Simulation summary

[DFT-PBE] Cu4SnAs10 (space group R3m): calculated occupied-unoccupied gap = 0.028 eV
[DFT (LDA)] trigonal BiGe2InSe5 (space group P3m1, no. 156), antimony atom occupying a germanium lattice site (SbGe) (site 2 of 2), 12.5% Sb substitution: calculated occupied-unoccupied gap = 0.000 eV
[DFT-PBEsol] trigonal As2In3P (space group P3m1, no. 156): calculated occupied-unoccupied gap = 0.000 eV
[PBE+D3(BJ)] monoclinic ordered HfSe1.75Te0.25 (space group Pm, no. 6): calculated occupied-unoccupied gap = 0.000 eV
[RPBE] rhombohedral CdPbTe2 (space group R-3m, no. 166), bismuth atom occupying a lead lattice site (BiPb), 1 of 7 replaced: calculated occupied-unoccupied gap = 0.000 eV
[DFT-PBE] MoTe2, As substituting for Te in a sheet, 4.17% As: calculated occupied-unoccupied gap = 0.000 eV
[DFT-PBEsol] monoclinic ordered In0.4Ga0.2Al0.4As (space group Cm, no. 8), neutral aluminum on the arsenic site (AlAs) (next to 4 In), 30-site supercell: calculated occupied-unoccupied gap = 0.000 eV
[GFN1-xTB (tight binding)] trigonal ordered Ge0.75Si0.25 (space group P3m1, no. 156), aluminum atom occupying a germanium lattice site (AlGe) (site 2 of 6), 1 of 24 replaced: calculated occupied-unoccupied gap = 0.000 eV
[DFT (LDA)] GeSb2Se2Te2 (space group R3m), P substituting for Se (6-fold site), 1 in 8: calculated occupied-unoccupied gap = 0.000 eV
[DFT (LDA)] triclinic Se5Te (space group P1, no. 1), antimony atom occupying a selenium lattice site (SbSe) (site 1 of 5), 20% Sb substitution: calculated occupied-unoccupied gap = 0.000 eV
[DFT-PBEsol] monoclinic ordered Ge0.1Si0.9 (space group Cm, no. 8), neutral missing silicon atom (VSi) (site 9 of 9), 30-site supercell: calculated occupied-unoccupied gap = 0.000 eV
[DFT (LDA)] In4AlP3As2 (space group Cm), Si substituting for P (next to 4 In), 1 in 9: calculated occupied-unoccupied gap = 0.000 eV
[DFT (r2SCAN)] HfSiC2 (space group R3m), neutral Hf vacancy, 28-atom cell: calculated occupied-unoccupied gap = 0.000 eV
[DFT-PBEsol] triclinic Al2Fe3Si3 (space group P-1, no. 2), gallium atom occupying a silicon lattice site (GaSi) (11-fold site), 1 of 12 replaced: calculated occupied-unoccupied gap = 0.000 eV
[PBE+D3(BJ)] In2Ga2SSe3 (space group P3m1), Pb substituting for In (next to 1 Ga and 3 S), 25% Pb: calculated occupied-unoccupied gap = 0.000 eV
[DFT-PBE] orthorhombic HfO4V (space group Pmn21, no. 31): calculated occupied-unoccupied gap = 0.159 eV